Computed values

Calculations on the C_Al-V_Al complex in alpha-Al2O3 (charge 0, spin 1, about C1 symmetry, nucleus: O with 4 Al at 1.86 to 2.04 Å, 9.98 Å from the atom with the most spin) with r²SCAN on HSE06 geometries (remark: the ground state is unsure; in a test radical the isotropic part was over 25% off the all-electron value) yield a ¹⁷O A_iso of -14.8 MHz and a uniaxial hyperfine constant b of the oxygen-17 nucleus (A∥ = a + 2b) of -11.2 MHz.